First-principles data

| Formula | Symmetry | System | Method | Cleavage energy [J/m²] |
|---|---|---|---|---|
| orthorhombic Cu$_{2}$SO$_{4}$ (cuprous sulfate) | #70 | nanosheet, layer count 2 | r2SCAN+D3(BJ) | 0.58 |
| monoclinic ordered Cd$_{0.5}$Zn$_{0.5}$Cl$_{2}$ | #12 | nanosheet, number of layers: 1 | MACE-MPA-0+D3(BJ) (machine-learned potential) | 0.21 |
| monoclinic Bi4 Sb2 Te9 | #12 | nanosheet, number of layers: 1 | PET-OMat-S+D3(BJ) (machine-learned potential) | 0.39 |
| 3R-WS2 | R3m | sheet, 1 layer | LDA | 0.30 |
| rhombohedral Se1 Te1 W1 | #160 | nanosheet, layer count 3 | PBE+D3(BJ) | 0.68 |
| CrPCl | P3m1 | sheet, 1 layer | rev-vdW-DF2 | 0.37 |
| monoclinic Mo2 S6 W1 | #8 | nanosheet, layer count 2 | MACE-MPA-0+D3(BJ) (machine-learned potential) | 0.55 |
| ε-gallium(II) telluride | - | nanosheet, number of layers: 1 | PET-OMat-S+D3(BJ) (machine-learned potential) | 0.30 |
| rhombohedral Cl1 I1 Ni1 O8 | #146 | nanosheet, number of layers: 1 | rVV10 | 0.25 |
| trigonal Ge1 S1 Se1 | #156 | nanosheet, number of layers: 1 | PBE+D3(BJ) | 0.37 |
| VS2 | P-3m1 | sheet, 1 layer | PBE+D3(BJ) | 0.64 |
| orthorhombic Br1 Cl1 N2 Ti2 | #25 | nanosheet, layer count 2 | LDA | 0.17 |
| trigonal Mo1 Se1 Te1 | #164 | nanosheet, layer count 2 | vdW-DF-cx | 0.45 |
| rhombohedral Tl$_{2}$O (thallous oxide) | #166 | nanosheet, layer count 4 | rev-vdW-DF2 | 0.30 |
| tetragonal Al1 I2 Pd5 | #139 | nanosheet, layer count 2 | PBE+D3(BJ) | 0.60 |
| trigonal H2 O6 V2 Zr1 | #164 | nanosheet, layer count 2 | PBE+D3(BJ) | 0.27 |
| rhombohedral B2 In1 N3 | #167 | nanosheet, layer count 3 | rev-vdW-DF2 | 0.43 |
| trigonal Ge2 S3 Se3 Sn1 | #157 | nanosheet, layer count 3 | PBE+D3(BJ) | 0.37 |
| As4P3I3 | Cm | sheet, 1 layer | PBE+D3(BJ) | 0.36 |
| monoclinic Pt1 S1 Se2 Si1 Te1 | #8 | nanosheet, number of layers: 1 | rev-vdW-DF2 | 0.39 |
| trigonal BiTeI (bismuth telluride iodide) | #156 | nanosheet, layer count 3 | PBE+D3(BJ) | 0.34 |
| monoclinic AlSe (aluminum monoselenide) | #12 | nanosheet, number of layers: 1 | MACE-MPA-0+D3(BJ) (machine-learned potential) | 0.28 |
| Cu2WS2Se2 | Cmm2 | sheet, 2 layers | PET-MAD-S 1.6+D3(BJ) (machine-learned potential) | 0.38 |
| orthorhombic Mo1 Se3 Te1 W1 | #26 | nanosheet, number of layers: 1 | optB88-vdW | 0.40 |